Simulation summary

At the r2SCAN level, cesium sodium osmium oxide (CsNaOsO4) (I-4, tetragonal) shows an E_form of -1.46 eV/atom.